Computed values

[r2SCAN with HSE06 band edges] InAl3P4 [P-43m], Cr_i center, ordered alloy (remark: a lower state may be missing; less sure for a partly filled d or f shell; the host's gap may be too narrow): (+2/+1) double donor level above the valence band = 0.34 eV, (+2/+1) double donor level below the conduction band = 2.06 eV, (+1/0) donor level above the valence band = 2.35 eV, (+1/0) donor level below the conduction band = 0.05 eV
[r2SCAN on HSE06 geometries] 2H-AlN, V_N–Hf_Al, charge +1, spin 1/2, about Cs symmetry, nucleus: Al with 3 N at 1.88 to 1.91 Å, 3.01 Å from the atom with the most spin, mean of 2 alike (remark: the isotropic part lacks core polarization): a_iso(²⁷Al) = 156 MHz, ²⁷Al anisotropic hyperfine constant b (A∥ = a + 2b) = 14.0 MHz
[harmonic transition-state theory on RPBE//rev-vdW-DF2] reaction Ni(dmap)* → Ni* + dmap* on Ni/Si-terminated NiSi(010) (axes b < a < c), dmap: 1-dimethylamino-2-propoxide: log10 of the forward rate constant in s⁻¹ at 200 °C = 6.0, log10 of the forward rate constant in s⁻¹ at 300 °C = 7.2, log10 of the forward rate constant in s⁻¹ at 400 °C = 8.0, log10 of the site-normalized backward rate constant in s⁻¹ at unit coverages, 300 °C = 11.6
[r²SCAN] rutile GeO2 (P42/mnm) with Zr on 6.25% of the Ge sites (2.2×10²¹ cm⁻³), periodic array of neutral dopants, at the undoped r2SCAN lattice, no spin-orbit coupling (remark: not checked against measurements): first moment of the second-lowest Zr d-derived conduction-band level, measured from the VBM = 5.42 eV, lower band edge of the next-to-lowest Zr d level inside the conduction band, above E_V = 4.87 eV, top of the second-lowest Zr d-derived conduction-band level, measured from the valence band maximum = 5.89 eV, filling fraction of the second-lowest-lying Zr d state in the conduction band = 0.0 %, Zr projection of the second-lowest Zr d-like band in the CB = 62 %
[HSE06 (partly with r2SCAN force constants) + T-matrix and Boltzmann transport] wurtzite ZnO [P63mc], Ba on Zn's site, neutral, 1e20 defects/cm³ (remark: the same calculation in r2SCAN missed its lab check): mean phonon-defect scattering rate at 1.5 THz (force-constant perturbation only) = 18 ns⁻¹, mean phonon-defect scattering rate at 2 THz (force-constant perturbation only) = 130 ns⁻¹, mean phonon-defect scattering rate at 3 THz (force-constant perturbation only) = 59 ns⁻¹, mean phonon-defect scattering rate at 4 THz (force-constant perturbation only) = 45 ns⁻¹
[r2SCAN on HSE06 geometries] baddeleyite (ZrO2), Ir_Zr center, charge +1, spin 1, about C1 symmetry, nucleus: O with 1 Ir at 2.05 Å and 3 Zr at 2.22 to 2.52 Å, 2.05 Å from the atom with the most spin (remark: the ground state is unsure): oxygen-17 quadrupole coupling constant (QCC) = -4.72 MHz, spin density integrated over the atom's Voronoi cell = 0.074 electrons
[r²SCAN] beta-Ga2O3 [C2/m], Mo on Ga's site, on the Ga site with 6 O neighbours at a mean 2.00 Å, net spin 1 μB at charge +2 and 2 μB at charge +1 (remark: this method missed its lab check): (+2/+1) double donor level above the valence band = 1.41 eV, (+2/+1) double donor level below the conduction band = 1.61 eV
[r²SCAN] interstitial Au in amorphous Ti38B25N37, inserted into the largest voids, then relaxed, average over sites (remark: not checked against measurements; a learned potential made the glass): formation energy in the Au-rich limit (bulk Au reference) = 1.98 eV
[TASK] oxygen-vacancy–nitrogen complex near the interface of an amorphous Al2O3 film on amorphous InGa3Zn2O8, 5.2 Å from interface 1 on the amorphous Al2O3 side (remark: one site in one model; includes a wider rearrangement of the stack; the same calculation in HSE06 missed its lab check): E_t − E_v (+3/+1), a-InGa3Zn2O8 = 0.83 eV, E_t − E_v (+2/0), a-InGa3Zn2O8 = 0.59 eV
[PBEsol on r2SCAN geometries] Ta2C [P-3m1], vacancy-mediated Rh diffusion, substitutional on the Ta site, paired with V_Ta (remark: the same calculation in r2SCAN missed its lab check): diffusion activation energy at constant vacancy concentration = 2.67 eV
[LAK on r2SCAN geometries] amorphous In-Ga-Zn-O (In:Ga:Zn = 1:2:1), O atom (bonded to 1 In, 1 Ga and 1 Zn; 3.09 Å from the defect) at an O vacancy holding one H (charge -1; as H on metal; the missing O was bonded to 2 In, 1 Ga and 1 Zn; nearest metals Zn at 1.9 Å, In at 2.3 Å, In at 2.3 Å, Ga at 2.5 Å and In at 3.4 Å) (remark: such values missed their lab check; a learned potential made the glass; it may ionize in a larger cell; metals trap two of the electrons, and in HSE06 such forms are almost never as stable as charge +1): ¹⁷O C_Q = 2.56 MHz
[PBE0-D3(BJ)//ωB97X-D3(BJ)] the gas-phase ligand exchange IrCl3 + SiH(CH3)3 → IrHCl2 + SiCl(CH3)3 (remark: not checked against measurements; strong spin-orbit coupling is left out): relative enthalpy of the triplet transition state for step 2 of 2 at 298 K (separated reactants = 0) = -99.3 kJ/mol
[HSE] interstitial C near the interface of HfO2/SiO2 on Si(001) (model 2), 0.1 Å into the amorphous SiO2 from interface 3, the second interface of SiO2 with HfO2, bonded to 2 O + 1 Si at charge +2, bonded to 1 Hf + 1 O + 1 Si at charge -1 (remark: one site in one model; includes a wider rearrangement of the stack; not converged with the cell's size; this method missed its lab check): effective electron correlation energy, U_eff, of the defect in charge state +1 = -0.14 eV, effective electron correlation energy, U_eff, of the defect in charge state 0 = 0.58 eV
[RPBE ΔSCF on r2SCAN+rVV10 geometries] bare Co(0001), surface Co atom (bonded to 9 Co, and to Cl of the adsorbate; 0.1 Å above the adsorbate-free surface's top heavy atom; one of 4 alike) beside intact adsorbed ZrCl4, coverage 1.19 per nm² (remark: its lab check passed, but had no case like this; about the mean of a spin-split line): Co 2p3/2 CLS relative to the substrate component = -0.21 eV
[ωB97M-V/SMD//B3LYP-D4] Si–C bond breaking by HF molecules in aqueous solution for Si(OH)3–CH2F, a cluster model of an unexposed or plasma-treated low-k dielectric film, 3 extra explicit H2O, [etchant] = 1 M, associative alternative to the lowest pathway found (remark: this method missed its lab check): Gibbs free energy barrier at 25 °C (largest rise from the reactants or any preceding minimum) = 148.6 kJ/mol
[harmonic transition-state theory on optB88-vdW//rev-vdW-DF2] the reaction MoCl4* + H* → MoCl3* + HCl* on Si-terminated tetragonal MoSi2(112) precovered with 7.3 H per nm², 1.24 nm² cell (remark: the same calculation in rev-vdW-DF2 missed its lab check on clean surfaces' barriers; the barrier may be too high, as the path starts above the reactants' lowest state; the surface itself rearranges; the layer rearranges into a higher form than its reference, and a lower one may exist; the barrier may be too low, as DFT didn't follow the whole path; only an estimate, as no saddle converged; may be too fast, as any rise to the separated fragments isn't counted): log10 of the forward rate coefficient in s⁻¹ per surface site at 200 °C, for unit coverages of the reactants = -1.2, log10 of the forward rate coefficient in s⁻¹ per surface site at 300 °C, for unit coverages of the reactants = 1.4, log10 of the forward rate coefficient in s⁻¹ per surface site at 400 °C, for unit coverages of the reactants = 3.3
[PBE0-D3(BJ) on r2SCAN+rVV10 geometries] a-C:H network whose H atomic fraction is 36% (represented by C96H54), reaction C=C + HCl → C(Cl)-CH of one molecule with one C=C bond, at one 1.37 Å bond picked for a low product, with the attacked C bonded to 1 H and 2 C, and the double bond's other C to 3 C at angles of 108° and 127° to the bond (remark: the same calculation in r2SCAN+rVV10 missed its lab check on reaction energies; the glass is a bond-switching model): product-state energy with the free molecule plus empty glass as the zero of energy (negative = more stable) = -1.70 eV
[harmonic transition-state theory on rev-vdW-DF2] reaction Rh(CH2CHCHCH2)(Cp)* + H* → Rh(CH2CHCHCH2)* + CpH* on Rh(111) precovered with 12.7 H per nm², in-plane cell area 1.57 nm² (remark: this method missed its lab check on clean surfaces' barriers; an adsorbate's ring lies on the surface, and has nearly left its metal; an adsorbed state may be short-lived; the barrier may be too low, as DFT didn't follow the whole path; may be too fast, as any rise to the separated fragments isn't counted): log10 of the forward rate coefficient in s⁻¹ per surface site at 200 °C, for unit coverages of the reactants = 5.4, log10 of the forward rate coefficient in s⁻¹ per surface site at 300 °C, for unit coverages of the reactants = 6.8, log10 of the forward rate coefficient in s⁻¹ per surface site at 400 °C, for unit coverages of the reactants = 7.7
[GGA-PBEsol] CdTe [F-43m], (100) equi-biaxial tensile straining with free Poisson relaxation perpendicular to the plane: average in-plane true stress at 0.8% biaxial strain = 0.32 GPa, average in-plane true stress at 2% biaxial strain = 0.77 GPa, average in-plane true stress at 4% biaxial strain = 1.45 GPa, average in-plane true stress at 6% biaxial strain = 2.05 GPa, average in-plane true stress at 8% biaxial strain = 2.58 GPa, average in-plane true stress at 10% biaxial strain = 3.05 GPa
[a mean-field microkinetic model on optB88-vdW//rev-vdW-DF2 (worse than guessing on published processes)] thermal ALD of Ni2Al3 on Al-terminated Ni2Al3(10-11) from Ni(Me-amd)2, then Al(CH3)3, then H2, doses: 10 Pa for 2 s then 100 Pa for 10 s then 100 Pa for 10 s, with 5 s purges, Me-amd: N,N'-dimethylacetamidinate (remark: this model missed its lab check; growth from the precursor alone may be false; the precursor already loosens a ligand as it lands; the model has no sink for the precursor's carbon, so any that stays limits growth; saturation is unsure, as dense layers rebuild the surface; self-limited growth, with solid C favoured; not yet steady): net GPC (Al, 300 °C) = 1.8 atoms/nm², net GPC (Ni, 300 °C) = 1.5 atoms/nm²
[PBEsol on rescaled r2SCAN geometries] additional Br atom in a-WSi2, averaged over structural models, half occupation of the deepest site at equilibrium with ideal-gas Br2 (remark: not checked against measurements; the glass itself settled at a site, which makes this unsure; a site's energy may be too low, if the glass itself settled; a most stable site has a host atom moved to another place, and a lower one may have been missed; a learned potential made the glass): log₁₀ P (gas pressure P in bar) at 25 °C = 48.4, log₁₀ P (gas pressure P in bar) at 100 °C = 40.6, log₁₀ P (gas pressure P in bar) at 400 °C = 26.7
[PBEsol on r2SCAN geometries] NbC [Fm-3m], Zr migration by the vacancy mechanism, on Nb's site, paired with a vacancy of Nb (remark: the same calculation in r2SCAN missed its lab check; the ideal crystal is unstable in this method): diffusion activation energy at constant vacancy concentration = 5.33 eV
[r²SCAN] amorphous InGaZnO4 (cooled at 3 K/ps), O atom (bonded to 1 Ga and 3 Zn; 2.87 Å from the defect) at an O vacancy with one H 2.2 Å away (charge -1; as H on metal; the missing O was bonded to 1 In, 1 Ga and 2 Zn; the metals nearest to the vacant site are Ga at 1.7 Å, Zn at 1.8 Å, Zn at 2.3 Å, In at 2.4 Å and Zn at 2.9 Å) (remark: such values missed their lab check; a learned potential made the glass; metals trap two of the electrons, and in HSE06 such forms are almost never as stable as charge +1): ¹⁷O C_Q = 2.19 MHz, EFG asymmetry parameter η = 0.13
[harmonic transition-state theory on RPBE//rev-vdW-DF2] (CH3)2NNH2* → CH3N(CH2)NH2* + H* on Ir(111) precovered with 2.9 PF3/nm², in-plane cell area 1.03 nm² (remark: may be too fast, as any rise to the separated fragments isn't counted): log10 of the forward rate constant in s⁻¹ at 200 °C = 2.8, log10 of the forward rate constant in s⁻¹ at 300 °C = 4.5, log10 of the forward rate constant in s⁻¹ at 400 °C = 5.8
[HSE06-D3(BJ)//r2SCAN+rVV10 with a CCSD(T) cluster correction] amorphous SiO2 surface with a coverage of 4.1 OH/nm², etch step (*O)3SiF + CF4(g) → (*O)2SiF2 + *OCF3 (CF4 breaking the Si-O back bond), cleavage of the 1.63 Å bond of the Si initially coordinated by F at 1.58 Å and O at 1.60, 1.61 and 1.63 Å, cell area 1.45 nm² (remark: not checked against measurements; one patch of a glass that a learned potential made; one site of one small amorphous model; the reference surface relaxed to a lower form; the surface is metastable, as it has a lower form): energy of adsorption before reaction (negative = favourable) = -0.26 eV, ΔE (separated reactants → product) = -1.39 eV
[ωB97M-V//ωB97X-D3(BJ)] gas-phase dissociative ionization e⁻ + InCp3 → InCp2⁺ (rearranged) + Cp + 2 e⁻ (remark: not checked against measurements): E_th (thermochemical, 0 K) = 8.24 eV
[LAK ΔSCF on r2SCAN geometries] a-InZnO (In:Zn = 2:1), O atom (of a hydroxyl; neighbours In at 2.13 Å (which has 6 O), In at 2.16 Å (6 O); H at 0.992 Å; 0.99 Å from the defect) at interstitial H (charge +1; as a hydroxyl; nearest metals In at 2.6 Å, In at 2.7 Å, In at 3.0 Å, In at 3.1 Å and In at 3.1 Å) (remark: a learned potential made the glass; includes a lasting rearrangement of the glass; without the cell's charged background, about 0.2 eV higher per unit of positive charge): ΔE_B(O 1s) with respect to the pristine-film O average = 1.02 eV
[DD-RSH-CAM] MgZnSe2 [P-4m2], Mo_Zn center, ordered alloy: distance between Mo and its nearest neighbor Se in the -1 charge state = 2.60 Å, Mo displacement from the ideal lattice site, charge state -1 = 0.48 Å
[rev-vdW-DF2//r2SCAN+rVV10] otherwise H-terminated Si(110), reaction F* + H* → HF(g) (recombinative desorption) at two top atoms that face each other across a trough (Si-F and Ge-H), A = 1.25 nm² per surface cell (remark: r2SCAN+rVV10 missed its lab check on barriers; the saddle may be that of another motion): barrier height = 2.54 eV, reverse activation energy from the adsorbed products = 0.02 eV, effective energy barrier including the desorption step (largest climb from any state to any later state) = 2.90 eV
[HSE] sphalerite (ZnS), interstitial In (In_i) diffusion, path: the lowest for long-range travel, charge +1 (remark: a rival form or path lies close; not checked against measurements): lowest principal value of the migration dipole tensor, P_saddle − ⟨P_ground⟩ with the ground state averaged over its orientations (positive when it dilates the lattice) = -3.4 eV, middle principal value of the elastic dipole difference between the transition state and the orientational average of the ground state, positive for expansion = -3.0 eV, maximum eigenvalue of the elastic dipole difference P_saddle − ⟨P_gs⟩, with ⟨ ⟩ the average over orientations (positive = expansive) = 13.7 eV
[HSE06 on r2SCAN geometries] a-InZnO (In:Zn = 1:5), O atom (bonded to 1 In and 3 Zn at 1.94 to 2.06 Å), defect-free quenched configuration #4 (remark: such values missed their lab check; a learned potential made the glass): ¹⁷O C_Q = 1.61 MHz
[HSEsol] wurtzite BeO, Li_Be–B_Be, most stable configuration of each charge state (remark: not checked against measurements): minimum principal component of the elastic dipole tensor for q = 0 (positive = expansive) = 1.0 eV, middle principal value of the elastic dipole tensor P_ij at q = 0 (positive = expands the crystal) = 2.0 eV, highest principal component of the elastic dipole tensor, P_max (charge state 0, positive for expansion of the host) = 4.0 eV